DFT results

r²SCAN+rVV10 run on tetragonal CoFe2LuC [No. 123] finished: magnetic moment = 1.14 Bohr magnetons per atom
GGA-PBEsol run on monoclinic Al7Ni2Co3Pt2 [No. 10], +4.5% shear, axes [010] and [100] finished: magnetic moment = 0.11 Bohr magnetons per atom
LDA run on trigonal V3WS2Se6 [No. 156] finished: magnetic moment = 0.13 Bohr magnetons per atom
GGA-PBEsol run on orthorhombic FeAl5V2 [No. 65], under an applied pressure of 2.5 GPa finished: magnetic moment = 0.54 Bohr magnetons per atom
BEEF-vdW run on hexagonal InNi3 [No. 194], under an applied pressure of 12 GPa finished: magnetic moment = 0.11 Bohr magnetons per atom
GAM run on orthorhombic NiPdPtFe5 [No. 71] finished: magnetic moment = 1.98 Bohr magnetons per atom
GGA-PBEsol run on tetragonal Cu3Al2Co2 [No. 107] finished: magnetic moment = 0.23 Bohr magnetons per atom
LDA run on hexagonal iron telluride [No. 194] finished: magnetic moment = 1.09 Bohr magnetons per atom
GGA-PBEsol run on MnTe [P63/mmc] finished: magnetic moment = 0.00 Bohr magnetons per atom
MS2 run on TiAgCoCu [Pmmm], on the lattice of TiRhCoCu finished: magnetic moment = 0.07 Bohr magnetons per atom
GGA-PBEsol run on tetragonal FeCo2B2 [No. 127], using the W2FeB2 cell parameters finished: magnetic moment = 0.89 Bohr magnetons per atom
HSE run on SrMnF6 [P312] finished: magnetic moment = 0.38 Bohr magnetons per atom
PBEsol+SOC run on tetragonal GaFe5Si2 [No. 139], using the Fe5GaGe2 cell parameters finished: magnetic moment = 0.38 Bohr magnetons per atom
TPSS run on Sc3CoCu2 [P4/mmm] finished: magnetic moment = 0.00 Bohr magnetons per atom
rev-vdW-DF2 run on monoclinic CrZrSe4 [No. 10] finished: magnetic moment = 0.37 Bohr magnetons per atom
BLYP+SOC run on trigonal Cu2Co [No. 164] finished: magnetic moment = 0.48 Bohr magnetons per atom
GGA-PBEsol run on SmRuGe [P4/nmm], on the lattice of SmFeGe finished: magnetic moment = 2.02 Bohr magnetons per atom
r²SCAN run on rhombohedral GaNiMg2O6 [No. 146], -0.5% isotropic strain within the (0001) plane finished: magnetic moment = 0.10 Bohr magnetons per atom
GGA-PBEsol run on monoclinic Al2Cu3Co3Ni2 [No. 6] finished: magnetic moment = 0.46 Bohr magnetons per atom
GGA-PBEsol run on orthorhombic CoPSiO [No. 26] finished: magnetic moment = 0.36 Bohr magnetons per atom
rev-vdW-DF2 run on cubic Pt3Mo [No. 221] finished: magnetic moment = 0.44 Bohr magnetons per atom
GGA-PBEsol run on triclinic Pd5MnCo6Fe4 [No. 2] finished: magnetic moment = 1.62 Bohr magnetons per atom
OFR2 run on tetragonal Fe2Ca3O5Br2 [No. 139], -4.5% isotropic strain within the (001) plane finished: magnetic moment = 0.58 Bohr magnetons per atom
PBEsol+SOC run on hexagonal Co3Mo [No. 187] finished: magnetic moment = 0.94 Bohr magnetons per atom